First-principles data

| formula | symmetry | case | functional | mean-field T_N from exchange constants fitted to magnetic orderings [K] |
|---|---|---|---|---|
| RbMnBr$_{3}$ | No. 221 | - | r²SCAN+U+rVV10 fit to orders, mean field | 119 |
| MnFeF5 | C2221 | transition: Néel | r²SCAN+U fit to orders, mean field | 336 |
| NaMn$_{2}$AsTe | No. 109 | transition: Néel | r²SCAN+rVV10 fit to orders, mean field | 1370 |
| rutile MnF$_{2}$ | - | transition: Néel | r²SCAN+U fit to orders, mean field | 77 |